Simulation summary

| crystal | space group | method | formation energy [eV per atom] | experiment |
|---|---|---|---|---|
| Cl2 Na5 S4 Sb1 | Amm2 | r2SCAN+rVV10 | -1.31 | - |
| alpha-YSF | P4/nmm | r2SCAN+rVV10 | -3.40 | - |
| Ga1 Li1 Mg6 | Amm2 | r2SCAN meta-GGA | -0.05 | - |
| CsReCl4 | P4/mmm | rev-vdW-DF2 | -1.25 | - |
| Ga2 Hg1 S4 | Fd-3m | r2SCAN meta-GGA | -0.56 | - |
| Bi2 Br2 Ca4 Te3 | P-3m1 | r2SCAN+rVV10 | -1.65 | - |
| ordered InTe0.5Se0.5 | R3m | r2SCAN meta-GGA | -0.56 | - |
| anti-ReO3-type Na3N | - | B3LYP | 0.16 | - |
| CaYPd4Au2 | I4/mmm | DFT (PBEsol) | -0.76 | - |
| YTaN2 | P63/mmc | r2SCAN meta-GGA | -1.64 | - |
| Cl2 I1 K1 | P4/mmm | r2SCAN+rVV10 | -1.25 | - |
| Cu1 Sn1 Y1 | P63mc | r2SCAN meta-GGA | -0.67 | - |
| Ag1 Bi1 Ge3 Te5 | R3m | r2SCAN+rVV10 | -0.08 | - |
| Pt1 Se1 Sn1 | R3 | r2SCAN meta-GGA | -0.64 | - |
| RuPdBe2 | Fm-3m | r2SCAN meta-GGA | -0.37 | - |
| As4 Ta1 W1 | Cm | rev-vdW-DF2 | -0.26 | - |
| Bi1 Ca1 Rb1 | Pnma | r2SCAN meta-GGA | -0.86 | - |
| chalcopyrite ZnSnAs2 | I-42d | r2SCAN meta-GGA | -0.26 | formation enthalpy = -58.6 kJ/mol |
| Au3 Cs3 Sb2 | R-3m | r2SCAN meta-GGA | -0.58 | - |
| In1 Li1 | Pm-3m | DFT (PBEsol) | -0.31 | - |
| Bi2 Hf3 Re1 Zr3 | Ama2 | r2SCAN meta-GGA | -0.33 | - |
| Li2Ni2TiO5 | C2/m | r2SCAN+U | -2.20 | - |
| InGa3Se6 | P1 | r2SCAN meta-GGA | -0.69 | - |
| N2 Sr1 Ta1 | R-3m | r2SCAN meta-GGA | -1.22 | - |